| Crystal | Case | Theory | Remark | Result |
|---|---|---|---|---|
| amorphous Ga-Zn oxide (Ga:Zn = 5:1) | O atom (bonded to 2 Ga at 1.83 to 1.84 Å), defect-free, quenched sample 3 | LAK on r²SCAN geometries | such values missed their lab check; a learned potential made the glass | quadrupole coupling C_Q of ¹⁷O 4.09 MHz |
| amorphous In-Ga-Zn-O (In:Ga:Zn = 1:3:6) | O atom (bonded to 2 Ga and 2 Zn at 1.86 to 2.10 Å), defect-free, melt-quenched sample 8 | LAK on r²SCAN geometries | such values missed their lab check; a learned potential made the glass | quadrupole coupling C_Q of ¹⁷O 2.34 MHz |
| amorphous In-Ga-Zn-O (In:Ga:Zn = 1:3:2) | O atom (bonded to 3 Ga and 1 Zn; 2.63 Å from the defect) at interstitial H (charge -1; as a hydroxyl; nearest metals Ga at 2.4 Å, Ga at 2.7 Å, Ga at 2.7 Å, In at 2.7 Å and In at 2.8 Å) | LAK on r²SCAN geometries | such values missed their lab check; a learned potential made the glass; metals trap two of the electrons, and in HSE06 such forms are almost never as stable as charge +1 | quadrupole coupling C_Q of ¹⁷O -2.59 MHz |
| amorphous In-Ga-Zn-O (In:Ga:Zn = 1:2:1) | O atom (bonded to 2 Ga and 1 Zn; 3.82 Å from the defect) at an O vacancy with two H 2.2 and 4.7 Å away (charge +2; as one H on metal and a hydroxyl; the missing O was bonded to 2 In, 1 Ga and 1 Zn; the metals nearest to the vacant site are Zn at 2.0 Å, Ga at 2.1 Å, In at 2.5 Å, In at 2.9 Å and Ga at 3.2 Å) | DFT (r2SCAN) | such values missed their lab check; a learned potential made the glass | quadrupole coupling C_Q of ¹⁷O 5.06 MHz; field-gradient asymmetry η 0.53 |
| amorphous In-Ga-Zn-O (In:Ga:Zn = 4:1:1) | O atom (bonded to 2 In and 1 Ga; to 3 In and 1 Ga without the defect; 2.47 Å from the defect) at an O vacancy holding one H (charge -1; as H on metal; the missing O was bonded to 1 In and 2 Ga; nearest metals Ga at 1.6 Å, In at 1.7 Å, Ga at 2.1 Å, In at 3.5 Å and In at 3.6 Å) | HSE06 on r²SCAN geometries | such values missed their lab check; a learned potential made the glass; it may ionize in a larger cell; metals trap two of the electrons, and in HSE06 such forms are almost never as stable as charge +1 | quadrupole coupling C_Q of ¹⁷O 3.96 MHz |
| amorphous In-Ga-Zn oxide (In:Ga:Zn = 1:4:1) | O atom (bonded to 1 In and 2 Ga; 2.78 Å from the defect) at an O vacancy with one H 3.1 Å away (charge -1; as H on metal; the missing O was bonded to 3 Ga; the metals nearest to the vacant site are Ga at 1.6 Å, Ga at 2.3 Å, Ga at 2.6 Å, Ga at 3.0 Å and Zn at 3.2 Å) | LAK on r²SCAN geometries | such values missed their lab check; a learned potential made the glass; it may ionize in a larger cell; metals trap two of the electrons, and in HSE06 such forms are almost never as stable as charge +1; includes a lasting rearrangement of the glass | quadrupole coupling C_Q of ¹⁷O 5.13 MHz |
| amorphous In-Ga-Zn-O (In:Ga:Zn = 3:2:1) | O atom (bonded to 1 In and 2 Ga at 1.83 to 2.27 Å), defect-free, melt-quenched sample 4 | r²SCAN with semicore states | such values missed their lab check; a learned potential made the glass | quadrupole coupling C_Q of ¹⁷O -5.62 MHz |
| amorphous In-Ga-Zn-O (In:Ga:Zn = 2:1:2) | O atom (bonded to 1 In and 2 Ga at 1.84 to 2.05 Å), defect-free, melt-quenched sample 6 | r²SCAN with semicore states | such values missed their lab check; a learned potential made the glass; the sign means little, as η is near 1 | quadrupole coupling C_Q of ¹⁷O 4.08 MHz |
| amorphous In-Zn-O with In:Zn = 1:3 | O atom (bonded to 1 In and 3 Zn; 2.75 Å from the defect) at an O vacancy (charge +2; the missing O was bonded to 2 In and 2 Zn; nearest metals Zn at 2.1 Å, Zn at 2.5 Å, In at 2.5 Å, Zn at 2.9 Å and In at 2.9 Å) | DFT (r2SCAN) | such values missed their lab check; a learned potential made the glass; includes a lasting rearrangement of the glass | quadrupole coupling C_Q of ¹⁷O -2.31 MHz; field-gradient asymmetry η 0.78 |
| amorphous In-Zn-O with In:Zn = 1:1 | O atom (bonded to 3 In and 1 Zn; 2.69 Å from the defect) at an O vacancy (charge 0; the missing O was bonded to 2 In and 2 Zn; nearest metals In at 1.7 Å, In at 2.0 Å, Zn at 2.1 Å, Zn at 2.5 Å and In at 3.6 Å) | HSE06 on r²SCAN geometries | such values missed their lab check; a learned potential made the glass | quadrupole coupling C_Q of ¹⁷O -1.72 MHz |
| amorphous In-Ga-Zn-O (In:Ga:Zn = 2:3:1) | O atom (bonded to 1 In, 1 Ga and 1 Zn; 2.85 Å from the defect) at an O vacancy (charge +2; the missing O was bonded to 2 In, 1 Ga and 1 Zn; nearest metals In at 2.1 Å, Ga at 2.2 Å, In at 2.3 Å, Zn at 2.6 Å and In at 3.2 Å) | HSE06 on r²SCAN geometries | such values missed their lab check; a learned potential made the glass | quadrupole coupling C_Q of ¹⁷O 3.39 MHz |
| a-InGaZnO4 at a low density of 5.24 g/cm³ | O atom (bonded to 1 In, 1 Ga and 1 Zn; 3.40 Å from the defect) at an O vacancy with one H 4.2 Å away (charge -1; as H on metal; the missing O was bonded to 2 In and 1 Zn; the metals nearest to the vacant site are In at 1.6 Å, In at 1.8 Å, Zn at 2.2 Å, Zn at 2.6 Å and In at 3.4 Å) | DFT (r2SCAN) | such values missed their lab check; a learned potential made the glass; metals trap two of the electrons, and in HSE06 such forms are almost never as stable as charge +1 | quadrupole coupling C_Q of ¹⁷O -4.34 MHz; field-gradient asymmetry η 0.76 |
| amorphous Ga-Zn oxide (Ga:Zn = 2:1) | O atom (bonded to 2 Ga and 1 Zn; 3.70 Å from the defect) at an O vacancy (charge 0; the missing O was bonded to 3 Ga; nearest metals Ga at 1.4 Å, Ga at 2.2 Å, Ga at 2.8 Å, Zn at 3.3 Å and Ga at 3.3 Å) | LAK on r²SCAN geometries | such values missed their lab check; a learned potential made the glass | quadrupole coupling C_Q of ¹⁷O 5.38 MHz |
| amorphous In-Ga-O with In:Ga = 1:1 | O atom (bonded to 1 In and 2 Ga; 2.76 Å from the defect) at an O vacancy holding two H (charge 0; as two H on metals; the missing O was bonded to 3 In and 1 Ga; nearest metals In at 1.9 Å, In at 2.1 Å, Ga at 2.4 Å, In at 2.5 Å and In at 3.9 Å) | HSE06 on r²SCAN geometries | such values missed their lab check; a learned potential made the glass | quadrupole coupling C_Q of ¹⁷O 4.55 MHz |
| amorphous In-Ga-O with In:Ga = 2:1 | O atom (bonded to 4 In; 2.94 Å from the defect) at interstitial H (charge +1; as a hydroxyl; nearest metals In at 2.3 Å, In at 2.6 Å, In at 2.7 Å, In at 2.7 Å and Ga at 3.0 Å) | LAK on r²SCAN geometries | such values missed their lab check; a learned potential made the glass; the sign means little, as η is near 1 | quadrupole coupling C_Q of ¹⁷O 1.50 MHz |
| amorphous In-Zn-O with In:Zn = 5:1 | O atom (bonded to 4 In; 3.37 Å from the defect) at interstitial H (charge -1; as a hydroxyl; nearest metals Zn at 2.2 Å, In at 2.3 Å, In at 2.6 Å, In at 2.8 Å and In at 3.4 Å) | DFT (r2SCAN) | such values missed their lab check; a learned potential made the glass; it may ionize in a larger cell; metals trap two of the electrons, and in HSE06 such forms are almost never as stable as charge +1 | quadrupole coupling C_Q of ¹⁷O -2.99 MHz; field-gradient asymmetry η 0.71 |
| amorphous In-Zn-O with In:Zn = 2:1 | O atom (bonded to 3 In and 1 Zn; 3.28 Å from the defect) at two interstitial H from a split H2 (charge 0; as one H on metal and a hydroxyl; the metals nearest to either H are Zn at 1.8 Å, In at 2.0 Å, Zn at 2.5 Å, In at 2.6 Å and In at 2.6 Å) | LAK on r²SCAN geometries | such values missed their lab check; a learned potential made the glass | quadrupole coupling C_Q of ¹⁷O -1.69 MHz |
| non-crystalline In2O3 | O atom (bonded to 4 In; 3.85 Å from the defect) at an O vacancy (charge +2; the missing O was bonded to 3 In; nearest metals In at 2.3 Å, In at 2.4 Å, In at 3.3 Å, In at 3.4 Å and In at 4.0 Å) | DFT (r2SCAN) | such values missed their lab check; a learned potential made the glass; includes a lasting rearrangement of the glass | quadrupole coupling C_Q of ¹⁷O -2.47 MHz; field-gradient asymmetry η 0.42 |
| amorphous In-Ga oxide (In:Ga = 1:5) | O atom (bonded to 3 Ga; 3.78 Å from the defect) at interstitial H (charge -1; as a hydroxyl; nearest metals Ga at 2.4 Å, Ga at 2.5 Å, Ga at 2.5 Å, Ga at 2.7 Å and Ga at 2.8 Å) | HSE06 on r²SCAN geometries | such values missed their lab check; a learned potential made the glass; metals trap two of the electrons, and in HSE06 such forms are almost never as stable as charge +1 | quadrupole coupling C_Q of ¹⁷O 6.27 MHz |
| amorphous In-Ga-Zn oxide (In:Ga:Zn = 3:1:2) | O atom (bonded to 1 In, 1 Ga and 2 Zn; 3.76 Å from the defect) at interstitial H (charge -1; as a hydroxyl; nearest metals In at 2.5 Å, In at 2.6 Å, Zn at 2.6 Å, Zn at 2.7 Å and Zn at 2.7 Å) | DFT (r2SCAN) | such values missed their lab check; a learned potential made the glass; metals trap two of the electrons, and in HSE06 such forms are almost never as stable as charge +1; includes a lasting rearrangement of the glass | quadrupole coupling C_Q of ¹⁷O -3.98 MHz; field-gradient asymmetry η 0.45 |
| amorphous Ga-Zn-O with Ga:Zn = 1:2 | O atom (bonded to 3 Ga at 1.84 to 1.95 Å), defect-free, melt-quenched sample 6 | r²SCAN with semicore states | such values missed their lab check; a learned potential made the glass | quadrupole coupling C_Q of ¹⁷O 5.83 MHz |
| amorphous Ga-Zn-O with Ga:Zn = 1:1 | O atom (neighbours Ga at 1.81 Å (which has 4 O), Zn at 1.93 Å (4 O), Zn at 1.98 Å (5 O); 3.11 Å from the defect) at an O vacancy holding one H (charge -1; as H on metal; the missing O was bonded to 2 Ga and 1 Zn; nearest metals Zn at 1.7 Å, Ga at 1.9 Å, Zn at 2.5 Å, Zn at 3.0 Å and Ga at 3.1 Å) | HSE06 on r²SCAN geometries | such values missed their lab check; a learned potential made the glass; metals trap two of the electrons; includes a lasting rearrangement of the glass | quadrupole coupling C_Q of ¹⁷O 4.37 MHz; field-gradient asymmetry η 0.45 |
| amorphous In-Ga-Zn oxide (In:Ga:Zn = 1:1:2) | O atom (bonded to 2 In and 2 Zn; 3.44 Å from the defect) at an O vacancy with one H 4.3 Å away (charge -1; as H on metal; the missing O was bonded to 2 In and 2 Zn; the metals nearest to the vacant site are In at 1.7 Å, Zn at 1.9 Å, Zn at 2.0 Å, Zn at 2.6 Å and Zn at 3.3 Å) | HSE06 on r²SCAN geometries | such values missed their lab check; a learned potential made the glass; it may ionize in a larger cell; metals trap two of the electrons, and in HSE06 such forms are almost never as stable as charge +1; includes a lasting rearrangement of the glass | quadrupole coupling C_Q of ¹⁷O 3.09 MHz |
| amorphous In-Ga-Zn-O (In:Ga:Zn = 5:1:3) | O atom (bonded to 3 In and 1 Zn; 2.89 Å from the defect) at an O vacancy (charge +2; the missing O was bonded to 2 In and 2 Zn; nearest metals In at 2.1 Å, Zn at 2.2 Å, In at 2.6 Å, Zn at 2.8 Å and In at 3.4 Å) | HSE06 on r²SCAN geometries | such values missed their lab check; a learned potential made the glass | quadrupole coupling C_Q of ¹⁷O -2.96 MHz |
| amorphous In-Ga-O with In:Ga = 1:2 | O atom (bonded to 1 In and 2 Ga; 3.43 Å from the defect) at interstitial H (charge +1; as a hydroxyl; nearest metals Ga at 2.4 Å, Ga at 2.5 Å, In at 3.0 Å, Ga at 3.2 Å and Ga at 3.3 Å) | LAK on r²SCAN geometries | such values missed their lab check; a learned potential made the glass; includes a lasting rearrangement of the glass | quadrupole coupling C_Q of ¹⁷O 3.65 MHz |
| non-crystalline Ga2O3 | O atom (bonded to 4 Ga; 2.61 Å from the defect) at an O vacancy holding one H (charge -1; as H on metal; the missing O was bonded to 3 Ga; nearest metals Ga at 1.4 Å, Ga at 1.5 Å, Ga at 2.6 Å, Ga at 2.8 Å and Ga at 3.4 Å) | LAK on r²SCAN geometries | such values missed their lab check; a learned potential made the glass; the structure isn't a minimum in HSE06; metals trap two of the electrons | quadrupole coupling C_Q of ¹⁷O 2.80 MHz |
| amorphous In-Ga-Zn oxide (In:Ga:Zn = 5:1:6) | O atom (bonded to 2 In and 2 Zn; 3.86 Å from the defect) at an O vacancy with one H 2.4 Å away (charge -1; as H on metal; the missing O was bonded to 1 In and 2 Zn; the metals nearest to the vacant site are Zn at 1.5 Å, Zn at 1.6 Å, In at 2.4 Å, Zn at 2.8 Å and Zn at 2.9 Å) | DFT (r2SCAN) | such values missed their lab check; a learned potential made the glass; it may ionize in a larger cell; metals trap two of the electrons, and in HSE06 such forms are almost never as stable as charge +1 | quadrupole coupling C_Q of ¹⁷O 6.21 MHz; field-gradient asymmetry η 0.11 |
| amorphous In-Ga-Zn oxide (In:Ga:Zn = 3:1:1) | O atom (bonded to 3 In; 2.77 Å from the defect) at an O vacancy holding one H (charge +1; as H on metal; the missing O was bonded to 1 In and 2 Ga; nearest metals Ga at 1.9 Å, Ga at 2.2 Å, In at 2.8 Å, In at 3.4 Å and In at 3.5 Å) | LAK on r²SCAN geometries | such values missed their lab check; a learned potential made the glass | quadrupole coupling C_Q of ¹⁷O 4.67 MHz |
| amorphous In-Ga-Zn-O (In:Ga:Zn = 10:1:1) | O atom (bonded to 4 In at 2.09 to 2.39 Å), defect-free, melt-quenched sample 7 | r²SCAN with semicore states | such values missed their lab check; a learned potential made the glass | quadrupole coupling C_Q of ¹⁷O -1.86 MHz |
| amorphous In-Ga-O with In:Ga = 3:1 | O atom (bonded to 2 In and 1 Ga; 2.52 Å from the defect) at interstitial H (charge -1; as a hydroxyl; nearest metals Ga at 2.3 Å, In at 2.4 Å, Ga at 2.6 Å, In at 2.6 Å and In at 3.4 Å) | LAK on r²SCAN geometries | such values missed their lab check; a learned potential made the glass; it may ionize in a larger cell; metals trap two of the electrons, and in HSE06 such forms are almost never as stable as charge +1 | quadrupole coupling C_Q of ¹⁷O 5.37 MHz |
| amorphous Ga-Zn-O with Ga:Zn = 1:5 | O atom (bonded to 1 Ga and 3 Zn at 1.92 to 2.13 Å), defect-free, melt-quenched sample 5 | LAK on r²SCAN geometries | such values missed their lab check; a learned potential made the glass; the sign means little, as η is near 1 | quadrupole coupling C_Q of ¹⁷O -3.77 MHz |
| amorphous In-Zn-O with In:Zn = 1:2 | O atom (bonded to 2 In and 2 Zn; 3.76 Å from the defect) at an O vacancy (charge 0; the missing O was bonded to 5 Zn; nearest metals Zn at 1.7 Å, Zn at 1.8 Å, Zn at 2.0 Å, Zn at 2.1 Å and Zn at 2.5 Å) | DFT (r2SCAN) | such values missed their lab check; a learned potential made the glass; it may ionize in a larger cell | quadrupole coupling C_Q of ¹⁷O 2.15 MHz; field-gradient asymmetry η 0.77 |